* orthorhombic YF3(010)/tetragonal Ca4As2O(001) interface: r2SCAN+rVV10 with HSE06 band edges valence band offset (YF3 relative to Ca4As2O) -6.56 eV, conduction band offset (YF3 relative to Ca4As2O) 1.89 eV
* tetragonal SrAu2O4(110)/SiO2(101) (P41212) interface: r2SCAN+rVV10 with HSE06 band edges valence band offset (SrAu2O4 relative to SiO2) 3.46 eV, conduction band offset (SrAu2O4 relative to SiO2) -0.971 eV
* ferroelectric orthorhombic ZrO2(210)/hexagonal ZnO(11-20) interface: r2SCAN+rVV10 with HSE06 band edges valence band offset (ZrO2 relative to ZnO) -0.181 eV, conduction band offset (ZrO2 relative to ZnO) 2.80 eV
* R-3m TlBiS2(0001) on P63/mmc MoTe2(0001): r2SCAN+rVV10 with HSE06 band edges valence band offset (TlBiS2 relative to MoTe2) 0.840 eV, conduction band offset (TlBiS2 relative to MoTe2) 0.0284 eV
* cubic ZnSe(110)/cubic Mg3NF3(100) interface: r2SCAN+rVV10 with HSE06 band edges valence band offset (ZnSe relative to Mg3NF3) 1.50 eV, conduction band offset (ZnSe relative to Mg3NF3) -1.64 eV
* tetragonal GeO2(110)/tetragonal InGaSb2(100) [zincblende (110)] interface: r2SCAN+rVV10 with HSE06 band edges valence band offset (GeO2 relative to InGaSb2) -3.20 eV, conduction band offset (GeO2 relative to InGaSb2) 0.438 eV
* P42/mnm SnO2(100) on R-3m KHoS2(10-11): r2SCAN+rVV10 with HSE06 band edges (remark: 4f levels left out) valence band offset (SnO2 relative to KHoS2) -2.49 eV, conduction band offset (SnO2 relative to KHoS2) -2.81 eV
* cubic SiGe(110)/cubic ScPtSb(110) interface: r2SCAN+rVV10 with HSE06 band edges valence band offset (SiGe relative to ScPtSb) -0.329 eV, conduction band offset (SiGe relative to ScPtSb) -0.0978 eV
* monoclinic Te2O5(100)/tetragonal TeO2(100) interface: r2SCAN+rVV10 with HSE06 band edges valence band offset (Te2O5 relative to TeO2) -1.02 eV, conduction band offset (Te2O5 relative to TeO2) -1.81 eV
* cubic ScAuSn(100)/cubic PbS(100) interface: r2SCAN+rVV10 with HSE06 band edges valence band offset (ScAuSn relative to PbS) 0.816 eV, conduction band offset (ScAuSn relative to PbS) 0.528 eV
* enargite Cu3AsS4(010)/tetragonal HfO2(101) interface: r2SCAN+rVV10 with HSE06 band edges valence band offset (Cu3AsS4 relative to HfO2) 3.03 eV, conduction band offset (Cu3AsS4 relative to HfO2) -2.31 eV
* SiO2(110) (I-42d)/4H-CdBr2(0001) [4H polytype] interface, coincidence cell 2: r2SCAN+rVV10 with HSE06 band edges valence band offset (SiO2 relative to CdBr2) -1.63 eV, conduction band offset (SiO2 relative to CdBr2) 2.31 eV
* monoclinic V2O5(001)/β-Zr2N2S(0001) interface: r2SCAN+rVV10 with HSE06 band edges valence band offset (V2O5 relative to Zr2N2S) -2.31 eV, conduction band offset (V2O5 relative to Zr2N2S) -0.906 eV
* hexagonal AgCoO2(10-10)/half-Heusler VFeSb(110) interface: r2SCAN+rVV10 with HSE06 band edges valence band offset (AgCoO2 relative to VFeSb) -0.804 eV, conduction band offset (AgCoO2 relative to VFeSb) 0.547 eV
* cubic Ge(110)/cubic BaSnO3(100) interface, coincidence cell 4: r2SCAN+rVV10 with HSE06 band edges valence band offset (Ge relative to BaSnO3) 2.98 eV, conduction band offset (Ge relative to BaSnO3) 1.07 eV
* P63/mmc Na3Sb(0001) on P63/mmc MoTe2(0001): r2SCAN+rVV10 with HSE06 band edges valence band offset (Na3Sb relative to MoTe2) 0.938 eV, conduction band offset (Na3Sb relative to MoTe2) 0.617 eV